r²SCAN+D3(BJ) run on NbS2F2 in P-1, neutral V_{Nb}, supercell size: 30 atoms finished: net spin moment of the cell = 1 μB, largest spin moment on one atom = 0.297 μB
DFT (PBEsol) run on Al7NAs6 in R3, neutral As_{i}, supercell size: 42 atoms (remark: doubtful) finished: net spin moment of the cell = 0.500 μB, largest spin moment on one atom = 0.049 μB